We ran PBE on FeCoNi2 [Pmma] (-1.6% biaxial strain in the (001) plane) and found that its net magnetic moment is 1.35 μB/atom.
When tetragonal BFO is calculated with rSCAN (remark: doubtful: it includes the strain energy of another functional's geometry), the formation energy is -1.52 eV/atom.
When Mn2NiCuSb2 [R3m] is calculated with r2SCAN, the net magnetic moment is 1.50 μB/atom.
We ran MACE-MPA-0+D3(BJ) (machine-learned potential) on Rb3Ge3Br2ClI6 [#8] ((001) in-plane biaxial strain of -1.5%) and found that its energy relative to the unstrained cell is 1.286 meV/atom and its mean in-plane stress, positive in tension is -0.357 GPa.
We ran PBEsol on AgLaTa2O7 [#123] and found that its mean electron effective mass is 0.59 m_e.
When platinum(IV) sulfide (PtS2) [#164] ((0001) in-plane biaxial strain of +0.8%) is calculated with PBE+D3(BJ), the energy relative to the unstrained cell is 1.722 meV/atom and the mean in-plane stress, positive in tension is 1.972 GPa.
When rhombohedral BTO [#160] (ε_[0001] = -1.6%, uniaxial) is calculated with rigid-ion Morse (force field) (remark: doubtful), the energy relative to the unstrained cell is 3.263 meV/atom and the uniaxial stress, positive in tension is -5.084 GPa.
We ran PET-OMat-S (machine-learned potential) on W6Mo [#69] and found that its lowest optical phonon at the zone centre (negative if imaginary) is 56.33 cm⁻¹.
We ran PBE on Sn3GeO8 [Cmmm] (remark: doubtful: it includes the strain energy of another functional's geometry) and found that its formation energy is -1.41 eV/atom.
When Pb2SrCl6 [#139] (with the lattice vectors of Pb2CaCl6) is calculated with PBE, the calculated smallest direct gap is 2.851 eV.
We ran GFN1-xTB (tight binding) on ZrSi5C6 [P3m1] (remark: without LO-TO splitting) and found that its highest zone-center phonon frequency is 833 cm-1.
When SnGeC14 [#111] is calculated with PET-OMat-S (machine-learned potential), the bulk modulus is 285 GPa.
When Cu2ClBr [#156] ((0001) in-plane biaxial strain of -0.8%) is calculated with PBE, the volume is 21.7 Å³/atom.
We ran PET-OMat-S (machine-learned potential) on CdZnS2 [#115] (ε_[110] = +2%, uniaxial) and found that its energy relative to the unstrained cell is 1.285 meV/atom and its uniaxial stress, positive in tension is 0.887 GPa.
When GeSnO3 [#38] (at a pressure of 7.5 GPa) is calculated with PBE, the longest distance from Sn to its first shell of neighbours is 2.142 Å and the change in volume is -5.675 %.
We ran PBEsol on Si2GeO6 [C222] (at 5 GPa) (remark: doubtful) and found that its longest distance from O to its first shell of neighbours is 1.718 Å.